First-principles data

## supported W_6 cluster on hydroxylated α-Al2O3(0001) at a bridging-OH density of 15.3 nm⁻², lowest-energy structure found, unreacted with the surface
DFT-PBEsol results
remark: the same calculation in r2SCAN+rVV10 missed its lab check; the intact adatom is only metastable; rests on an intact structure that is metastable against reacting with the surface
cluster binding energy per atom vs. separated adatoms on the surface (positive = bound): 4.54 eV

## Mn_2 cluster on the clean ZrN(100) surface, lowest-energy structure found, unreacted with the surface
RPBE results
remark: the same calculation in r2SCAN+rVV10 missed its lab check
cluster binding energy per atom vs. separated adatoms on the surface (positive = bound): 0.33 eV
dissociation energy for loss of one atom as an isolated adatom: 0.66 eV
E_b = (E_slab + n E_atom − E_cluster/slab)/n: 1.79 eV

## Mg5/Pt(111), lowest-energy structure found, unreacted with the surface
r²SCAN+rVV10 results
remark: this method missed its lab check; the program warned about an electronic state
cluster binding energy per atom vs. separated adatoms on the surface (positive = bound): -0.27 eV
dissociation energy for loss of one atom as an isolated adatom: -0.41 eV
formation energy per atom with respect to bulk metal: -1.42 eV
E_b = (E_slab + n E_atom − E_cluster/slab)/n: 3.23 eV
energy to split into supported clusters of 3 and 2 atoms: -0.55 eV

## 6-atom Rh cluster on CH3-terminated Si(111), with one CH3 per top-layer Si atom, lowest-energy structure found, unreacted with the surface
r²SCAN+rVV10 results
remark: this method missed its lab check; may include a change of the surface itself; an atom lies within the surface; the lowest form lies wholly beneath the top layer; the flat form isn't level
cluster binding energy per atom vs. separated adatoms on the surface (positive = bound): 0.94 eV
dissociation energy for loss of one atom as an isolated adatom: 1.10 eV